Calculated properties

Task: estimate the HSE06 on r²SCAN geometries result for N interstitial at the C-core 90° basal Shockley partial dislocation in SiC (carborundum) [P6$_3$mc] (4H polytype, Burgers vector 1/3⟨1-100⟩, line along ⟨11-20⟩, glide plane (0001), core structure: glide set, with the double-period reconstruction, one defect per 12.3 Å of line) (remark: the same calculation in r2SCAN missed its lab check in Si).
Answer: segregation energy to the dislocation with E$_F$ at VBM + 0.49 eV, sign chosen so that positive means attraction 4.27 eV and segregation energy to the dislocation with E$_F$ at VBM + 2.91 eV, sign chosen so that positive means attraction 3.77 eV

Q: What does dielectric-dependent r²SCAN hybrid on r²SCAN geometries give for Cr on Si's site at the perfect 60° dislocation in Si [Fd-3m] (Burgers vector 1/2⟨110⟩, line along ⟨110⟩, glide plane (111), core structure: glide set, with a 5/7 ring and its core atoms paired along the line, one defect per 15.4 Å of line) (remark: the same calculation in r2SCAN missed its lab check)?
A: The binding energy to the dislocation in charge state 0 (positive = attractive) is 1.24 eV.